- VTa3CN3 [P3m1]: SevenNet-l3i5 (machine-learned potential) volume 10.5 Å³/atom
- BaPdSn2 [R-3m]: r2SCAN+SOC volume 28.7 Å³/atom
- KLiPdF6 [P312], on the lattice of RbLiPdF6: DD-RSH-CAM calculated band gap 9.46 eV
- WAu [Cmme]: HSE calculated band gap 0.00 eV
- WCo8 [I4/mmm]: PET-OMat-S (machine-learned potential) energy of formation 0.05 eV/atom
- Sr2CuGa [R3m]: MACE-MPA-0 (machine-learned potential) shear modulus (Hill average) 9.71 GPa, Young's modulus (Hill average) 24.86 GPa, elastic constant C11 39.74 GPa, elastic constant C12 13.17 GPa, elastic constant C13 10.54 GPa, elastic constant C33 25.77 GPa
- ordered Ba0.25Ca0.75Se [P4/mmm], at 2 GPa: GGA-PBEsol volume 27.1 Å³/atom
- Cs2H2FBr3 [Fmm2], on the lattice of Cs2H2FCl3: HSE calculated band gap 5.29 eV
- CuV2O6 [P-1]: HSE energy of formation -2.04 eV/atom
- Li3SbSeS3 [Cm]: vdW-DF3-opt2 energy of mixing from Li3SbS4 and Li3SbSe4 in the I-42m structure 1.106 meV/atom
- Y2Zn3Al [Cm]: r2SCAN+SOC energy of formation -0.50 eV/atom
- ZnGeO3 ilmenite, -1.5% biaxial strain in the (11-20) plane: r²SCAN lattice constant c 13.64 Å, density 6.386 g/cm³, mean distance to the nearest neighbour 1.883 Å, shortest distance from O to its first shell of neighbours 1.853 Å, longest distance from O to its first shell of neighbours 1.993 Å, strain normal to the (11-20) plane 1.101 %; vs expt.: ZnGeO3 (ilmenite type, high-pressure phase, R-3): a = 4.957, c = 13.86 Å
- HgCd2Zn3Te6 [P3m1]: r²SCAN mean electron mass 0.08 m_e
- B5N3PAs [Imm2]: r²SCAN calculated band gap 0.71 eV
- SrAgZn2Al [Imm2]: r²SCAN energy of formation -0.24 eV/atom
- W2PtNi [Pmm2]: HSE calculated band gap 0.00 eV